In₇VSe₂₀ (P1, triclinic)
functional: r2SCAN+rVV10
crystal density: 5.15 g/cm^3
E_hull (compound itself excluded from the hull): 64 meV atom⁻¹
cohesive energy per atom: 3.22 eV per atom